DFT results

## Ag2Ga2Mg2S3Se3 in P1
r2SCAN+D3(BJ) results
directional harmonic mean hole mass ⟨1/m_h*⟩⁻¹: 0.985 m_e
enthalpy of mixing ΔH_mix from the Cm end members MgAgGaSe3 and MgAgGaS3: 4.263 meV/atom

## Cd2Mg2SSe3 in P3m1
DFT-LDA results
computed bandgap energy: 1.18 eV

## AlBeInSSe3 in P1
r²SCAN results
static ε_r: 8.9

## CaGaIrZn in R3m
HSE results
computed bandgap energy: 0.00 eV

## CdSe2Te3Zn4 in R3m
HISS+SOC results
computed minimum direct band gap: 1.148 eV
directional harmonic mean hole mass ⟨1/m_h*⟩⁻¹: 0.284 m_e

## Sc2S2Te in Immm, +4.5% biaxial strain in the (100) plane, other dimensions held
evGW0@PBEsol results
computed bandgap energy: 2.24 eV

## InIrRhZr in I-4m2
HSE results
volume: 16.8 Å³ per atom

## CaLaZn4 in F-43m
PET-OMat-S (machine-learned potential) results
incompressibility: 48 GPa

## In7NP6 in I-4m2
GGA-PBEsol results
ΔH_f: -0.12 eV/atom

## H6PdSr in R-3m
r²SCAN results
lowest zone-center optical phonon frequency (negative if imaginary): 88.79 1/cm
⟨ε_∞⟩: 4.812
long-wavelength refractive index n_∞ averaged over polarisation directions: 2.194
extraordinary minus ordinary refractive index: 0.049

## F6Tl2V in Fm-3m, +0.8% uniaxial strain along [111]
optB88-vdW results
computed bandgap energy: 0.00 eV

## AlGaIn2Sb4 in P-4m2
HSE results
computed bandgap energy: 0.76 eV

## Zr5Zn in P-62m, +0.75% shear strain between [1-100] and [11-20]
v2-sregTM results
density of electronic states g(E) within roughly 0.2 eV on either side of the Fermi level: 0.950 states/eV per atom

## Zr3SSe5 in P3m1, -1% biaxial strain in the (0001) plane
HSE06+D3(BJ) results
computed bandgap energy: 0.60 eV

## Mg3PbSe2Te2 in Amm2
PET-MAD-S 1.6 (machine-learned potential) results
incompressibility: 35 GPa

## Al2YZn2 in Fmmm
MACE-MPA-0 (machine-learned potential) results
highest Gamma-point phonon wavenumber of the calculated cell: 287.5 1/cm